crystal	case	method	remark	segregation energy ΔE_seg from a bulk Cu substitutional site (negative if bound) [eV]
ruthenium at the coincidence-site-lattice interface between copper (111) and tantalum-terminated rock-salt TaN(111)	solute on the most compressed Cu site, one per 0.72 nm², 13:9 cell match, 13.9° rotation, TaN strain -2.3% and -2.3%	r2SCAN	not checked against measurements; an idealized interface, with no sites tried inside the TaN; the partner has distorted; the solute relaxes over 1 Å off that site	-0.37